According to r²SCAN, the lanthanum gallium nitride LaGaN (Cmcm, No. 63) has a computed VBM–CBM gap of 0.00 eV.